DFT results

Compound & Symmetry & System & Method & Remark & Result \\
\hline
Rh in place of one Ti atom 4.2 Å below the TiN(100) surface & - & - & rev-vdW-DF2 & - & vertical offset of Rh above the highest atoms of the clean substrate -4.41 angstrom; Rh off-centering distance 0.16 angstrom; closest rhodium–nitrogen contact distance 2.09 angstrom; closest rhodium–titanium contact distance 2.89 angstrom; AIM atomic charge q_Rh 0.60 e; largest shift in a host atom's position 0.23 angstrom \\
hexagonal lanthanum oxide & - & complex formed by a Hf substitutional on La and a N substitutional on O, charge +1, spin 1/2, on the O site with 6 La at a mean 2.73 Å, about C1 symmetry, nucleus: La with 6 O at 2.36 to 2.71 Å and 1 N at 2.75 Å, 2.75 Å from the atom with the most spin & hybrid DFT (HSE06) & this charge is never the stable one; the isotropic part lacks core polarization & principal ¹³⁹La hyperfine coupling of smallest magnitude -8.70 MHz; intermediate-magnitude principal value of the HFC tensor A(¹³⁹La) -12.7 MHz; largest-magnitude principal value of the ¹³⁹La hyperfine tensor -15.0 MHz \\
YAG (YAG) & Ia$\bar{3}$d & Pd substitutional on Y & DD-RSH-CAM & - & nearest-neighbour Pd–O distance, charge state +2 1.89 angstrom; Pd displacement from the ideal lattice site, charge state +2 0.63 angstrom; nearest-neighbour Pd–O distance, charge state +1 1.95 angstrom; Pd displacement from the ideal lattice site, charge state +1 0.60 angstrom; nearest-neighbour Pd–O distance, charge state 0 1.98 angstrom; Pd displacement from the ideal lattice site, charge state 0 0.54 angstrom \\
rutile tin dioxide & P4$_2$/mnm & N substitutional on O, net spin 2 μB at charge +1 and 1 μB at charge 0 & DFT (r2SCAN) & one charge is never the lowest (negative U); one charge would lose its carrier to a band; such energies were too low in their lab check & photon energy of vertical emission on electron capture at charge +1, if radiative 1.41 eV; optical ionization energy (vertical) for hole detrapping from charge +1 0.36 eV \\